First-principles data

Formula  Theory  Remark  Result
Zr5Si3 (10-10) [P6_3/mcm]/HfSi2 (021) [Cmcm] interface  r2SCAN+rVV10  -  interface separation energy 3.21 J m-2; minimum interfacial distance 2.48 Å; contact potential difference -1.25 eV
LuIr2 (100) [Fd-3m]/WO3 (001) [P4/nmm] interface  r2SCAN+rVV10  this method failed a lab check: work of separation  interface separation energy 2.94 J m-2
CoGa3 (111) [P4_2/mnm]/CsS (010) [Immm] interface  r2SCAN+rVV10  this method failed a lab check: work of separation  interface separation energy 0.66 J m-2
TiS2 (0001) [P-3m1]/Ba2ZrS4 (001) [I4/mmm] interface  r2SCAN+rVV10  -  interface separation energy 0.43 J m-2; minimum interfacial distance 3.11 Å; potential step due to the interface dipole 1.49 eV